TiSr<sub>2</sub>SiO<sub>6</sub> [Fm-3m, cubic] | r²SCAN | density 5.35 g/cm³ | energy above competing phases 85 meV/atom | cohesive energy 6.28 eV/atom